1. gallium oxide Ga2O3 (space group Pnma): r2SCAN+rVV10 calculated energy band gap 3.08 eV; vs expt.: Ga2O3 (C2/m): band gap = 4.9 eV (direct)